DFT results

Compound, Symmetry, System, Functional, Ionization potential [eV]
ordered Mg0.5Zn0.5S (110) surface, #122, 3.9 Å thick film, PBEsol, 6.32
NaP (001) surface, #19, 10.0 Å thick film, TASK, 2.18
KScO2, P63/mmc, "(11-20) surface, 6.4 Å film", LDA, 3.84
MgCd2HgTe4 (11-20) surface, #160, 6.9 Å thick film, WC, 5.29
RhAsP (100) surface, #14, 10.9 Å thick film, SCAN+rVV10, 5.33
HgZn4SeTe4 (11-20) surface, #160, 4.3 Å thick film, PBEsol, 5.39
InAl2NAs2 (010) surface, #8, 3.7 Å thick film, MS-PBEl, 5.57
IrBiS, Pca21, "(100) surface, 6.1 Å film", PBEsol, 4.46